Calculated properties

* CuBe2GaSe4(110) (space group I-42m), outermost layer CuGaSe2, subsurface Be2Se2 and, on the other side, outermost layer Be2Se2, subsurface CuGaSe2: r2SCAN mean surface energy 0.48 J/m², filled surface states above valence top 0.15 eV, mean tensile surface stress averaged over directions 0.4 N/m
* Bi4V2O11 (space group P-1), europium replacing bismuth, Wyckoff 2i, at 0.25 0.47 0.66 in direct coordinates: r²SCAN with HSE06 band edges unpaired electrons (charge 0) 6, unpaired electrons (charge -1) 7
* Cu2In2O5(110) (space group Pna2_1), outermost layer O, subsurface Cu, InO (out of In2O) and InO3: r2SCAN filled surface states above valence top 0.33 eV, empty surface states below conduction bottom 0.30 eV, tensile surface stress averaged over directions 0.7 N/m
* monoclinic gallium oxide, defect pair of aluminum replacing gallium and aluminum replacing gallium: HSE06 (remark: shallow levels aren't counted) only stable charge 0 e